A recoiling Al atom in Al2O3 (corundum structure, bonded to 6 O, 190-atom cell at 0 K, kicked along [0.57 0.43 -1 -0.31], 3° from pointing at a bonded neighbour, on a line that passes 0.1 Å from the O atom 1.9 Å ahead, one trajectory after a recoil of 39.1 eV) was studied in r2SCAN molecular dynamics, where its number of surviving Al vacancies equals 0.00, its number of surviving O vacancies equals 1, its final N_int + N_off-site + N_antisite equals 2, its number of same-species replacements equals 0.00 and its final PKA displacement equals 0.1 Å.